DFT-r2SCAN predicts that La4NaTe5 (Immm) has an adsorption energy of H by r2SCAN of 0.16 eV and an adsorption energy of Cl by r2SCAN of -2.23 eV.
DFT-r2SCAN gives the B2TaW (111) surface (Amm2) an adsorption energy of H by r2SCAN of -0.39 eV, an adsorption energy of S by r2SCAN of -2.62 eV and an adsorption energy of H less that of S by r2SCAN of 2.22 eV.